Simulation summary

compound; space group; case; functional; computed band gap [eV]
CuCoO2; Pca21; -; r2SCAN+U; 0.00
hexagonal Mn6Ta3Ti3Ge2Si4; No. 189; -; DFT (r2SCAN); 0.00
tetragonal magnesium vanadium oxide MgVO2; No. 141; -; r2SCANh; 2.71
orthorhombic SeO2; No. 57; spin-unpolarized; r2SCAN+rVV10; 3.51